Calculated properties

At the r²SCAN level, cubic ScAl₃P₄ in #215 shows a volume of 21.9 Å³/atom.